Simulation summary

Formula, Symmetry, Theory, Remark, Compression modulus [GPa]
La2Pd6B, P-3m1, SevenNet-0 (machine-learned potential), -, 102
MgHfCuZn, F-43m, PBEsol, -, 106
MgGa2, I4/mmm, GAM, -, 50
Nb5Cu, P4/mmm, PBEsol, -, 181
CsRb3Au4O4, Imm2, r2SCAN, -, 29
ScBiS2, C2/c, PET-OMat-S (machine-learned potential), -, 60
ordered In0.75Ga0.25N, I-42m, PBEsol, -, 146
ordered PbS0.4Se0.2Te0.4, C2/m, PET-OMAD-S (machine-learned potential), -, 46
K2TeIBr3, Fmm2, HSE06, -, 9
CaLa4Zn5, P4/mmm, PBEsol, -, 47
HfTa4C2N2, C2/m, PET-OMAD-S (machine-learned potential), -, 252
Sn2Si3C2Ge3, I-4m2, MACE-MPA-0 (machine-learned potential), doubtful: it relaxed to a cell whose proportions differ from the given one's by over 8%, 92
Cu2SnSSe2, Cmc21, PET-OMat-S (machine-learned potential), -, 58
ordered Mg0.5Hg0.5PbSSe, P2/m, r2SCAN, -, 54
AgZn2GaS4, I-42m, PET-MAD-S 1.6 (machine-learned potential), -, 69
CaCu3O4, Cmmm, PBEsol, doubtful, 107